Simulation summary

At the r2SCAN level, a free-standing 1.24 nm thick (111) film of TiSi2 (Fddd) (with a the shortest axis and c the longest, 20 atomic layers, both faces Si-terminated and cut 0.28 Å above the next Si layer, with 4.4 N atoms/nm² adsorbed in an ordered layer on the top face, 300 K, current along [10-1]) (remark: not checked against measurements; for the clean film: partly reconstructed from the ideal cut) shows a ballistic conductance relative to the clean film along the same crystal direction of 0.909.
At the RPBE on rescaled r²SCAN geometries level, a freestanding 0.66-nm-thick (112)-oriented thin film of NbP (niobium phosphide) (I4_1md) (6 atomic layers, unlike faces with the top one Nb-terminated, with 3.4 H atoms/nm² adsorbed in an ordered layer on the top face, 300 K, current along [11-1]) (remark: not checked against measurements; for the clean film: functionals differ widely on its moments) shows a ballistic conductance relative to the clean film along the same crystal direction of 0.585.
At the r2SCAN level, a freestanding 0.68-nm-thick (112)-oriented thin film of NbAs (niobium arsenide) (I4_1md) (6 atomic layers, unlike faces with the top one Nb-terminated, with 3.2 F atoms/nm² adsorbed in an ordered layer on the top face, 300 K, current along [1-10]) (remark: not checked against measurements; magnetic here, unlike the bulk, perhaps spuriously; functionals differ widely on its moments; very sensitive to the Fermi level; for the clean film: gapped, so only thermal carriers conduct and the value is very unsure) shows a ballistic conductance relative to the clean film along the same crystal direction of 3.34.
At the RPBE on rescaled r²SCAN geometries level, a freestanding 1.14-nm-thick (001)-oriented thin film of TaP (tantalum phosphide) (I4_1md) (8 atomic layers, unlike faces with the top one Ta-terminated, with 9 H atoms/nm² adsorbed in an ordered layer on the top face, 300 K, current along the less conductive in-plane <100> axis) (remark: not checked against measurements; for the clean film: functionals differ widely on its moments) shows a ballistic conductance relative to the clean film along the same crystal direction of 0.733.